DFT results

magnesium beryllium telluride (MgBe3Te4) (Pmn21) / r2SCAN+rVV10 / magnetic moment 0.00 μB/atom
Er6MgGe2S14 (P3) / DFT (r2SCAN) (remark: 4f moments left out) / magnetic moment 0.00 μB/atom
Ni6BP2 (P-62m) / DFT (r2SCAN) / magnetic moment 0.00 μB/atom
strontium magnesium antimonide (Sr14Mg27Sb28) (P3) / DFT (r2SCAN) / magnetic moment 0.00 μB/atom
nickel vanadium oxide (Ni6V2O9) (C2/m) / hybrid DFT (HSE06) / magnetic moment 0.00 μB/atom
tin osmium oxide (Sn4Os3O14) (Pmn21) / DFT (r2SCAN) / magnetic moment 0.00 μB/atom
Na3LiW2Mo4Se8 (P-1) / DFT (r2SCAN) / magnetic moment 0.00 μB/atom
bismuth sulfide (Bi2S3) (P63mc) / r2SCAN+rVV10 / magnetic moment 0.00 μB/atom
ZrNi8Zn5Ga2Al2 (Amm2) / DFT (r2SCAN) (remark: the magnetic order is undecided) / magnetic moment 0.05 μB/atom
calcium vanadium oxide (CaV7O8) (Fm-3m) / r2SCAN+U / magnetic moment 0.00 μB/atom
rubidium magnesium aluminum germanide (Rb2MgAlGe2) (Pmma) / DFT (r2SCAN) / magnetic moment 0.05 μB/atom
intermetallic VIr4Be3 (Pmmn) / DFT (r2SCAN) / magnetic moment 0.00 μB/atom
W3Cl2F14 (P-1) / r2SCAN+rVV10 / magnetic moment 0.00 μB/atom
titanium tantalum gold carbide (Ti2TaAu2C2) (R-3m) / DFT (r2SCAN) / magnetic moment 0.00 μB/atom
Cu2ZnSiSe4 (P-421m) / DFT (r2SCAN) / magnetic moment 0.00 μB/atom
magnesium cadmium telluride (MgCdTe2) (I-42d) / HSE06+D3 / magnetic moment 0.00 μB/atom
pyrochlore Hg2Nb2O7 / DFT-PBEsol / magnetic moment 0.00 μB/atom
Ir2Si3 (P63/mmc) / DFT (r2SCAN) / magnetic moment 0.00 μB/atom
Ga8SbBr8Cl7 (C2) / rev-vdW-DF2 / magnetic moment 0.00 μB/atom
Ti2ReTl (P4/nmm) / r2SCAN+rVV10 / magnetic moment 0.00 μB/atom
tantalum iridium silicide (TaIrSi) (F-43m) / DFT (r2SCAN) / magnetic moment 0.00 μB/atom
ZnGe2Se3 (Pmmn) / DFT (r2SCAN) / magnetic moment 0.00 μB/atom
Cs2Na2SnSi11As10P2 (P1) / DFT (r2SCAN) / magnetic moment 0.00 μB/atom
Al2Si7C7N2 (P3m1) / r2SCAN+rVV10 / magnetic moment 0.00 μB/atom
iron ruthenium iridium germanide (FeRuIrGe) (P4/nmm) / DFT (r2SCAN) / magnetic moment 1.15 μB/atom
Sb2TeSe2 (Pnma) / HSE06+D3 / magnetic moment 0.00 μB/atom
KLaHf2Te2O12 (Pc) / DFT (r2SCAN) / magnetic moment 0.00 μB/atom
LiMgAl4V6O16 (C2221) / DFT (r2SCAN) / magnetic moment 0.00 μB/atom
Hf2BBi (P63/mmc) / r2SCAN+rVV10 / magnetic moment 0.00 μB/atom
RhCu3H (Imma) / DFT (r2SCAN) / magnetic moment 0.00 μB/atom
zirconium lead carbide (Zr4Pb3C2) (P63/mmc) / DFT (r2SCAN) / magnetic moment 0.00 μB/atom
YSiTe3 (P-1) / r2SCAN+rVV10 / magnetic moment 0.00 μB/atom